Simulation summary

PBEsol gives WMoSi4 (Cmmm) a lattice constant a of 4.522 Å, a lattice constant b of 7.821 Å, a lattice constant c of 4.524 Å, a density of 8.139 g/cm³, a mean distance to the nearest neighbour of 2.591 Å and a shortest distance between two atoms of 2.583 Å.